First-principles data

Calculations on tetragonal Zn2WZr5 (I4/mmm) (same cell size and shape as Ti5WZn2) with GGA-PBEsol yield a bulk modulus of 233 GPa.
With GAM, we obtain for rhombohedral NiSr3O4 (R-3c) (same cell size and shape as Ba3NiO4) a magnetic moment of 0.25 μB per atom.